Calculations on triclinic Cs₃RbBi₄H₄ (P1) with PBEsol+D3(BJ) (remark: doubtful: it includes the strain energy of another functional's geometry) yield an enthalpy of mixing ΔH_mix from the C2/m end members CsBiH and RbBiH of 3.703 meV per atom.